alpha-ThSi2-type lanthanum digermanide | DFT (PBEsol) | phonon-limited resistivity at 300 K along the best direction: 25.43 μΩ cm | ratio of the highest to the lowest resistivity by direction: 1.81 | phonon-limited resistivity at 77 K by Ziman's formula: 7.21 μΩ cm | rise of the phonon-limited resistivity with temperature at 300 K: 0.348 % per K | Drude lifetime of the electrons at 300 K: 6.9 fs | plasma energy in PBEsol: 4.44 eV
Ba$_9$Ca$_3$La$_4$Fe$_8$O$_{30}$ in #1 | r2SCAN+U, with HSE06's ε∞ | static permittivity: 24.3